Simulation summary

NbOI₃ (space group C2)
functional: DD-r2SCANH with spin-orbit coupling
minimum direct energy gap less the fundamental gap with the dielectric-dependent hybrid DD-r²SCANH: 0.05 eV

RbYO2 (space group P63/mmc)
functional: DFT-HSE06
E_f: -2.77 eV atom⁻¹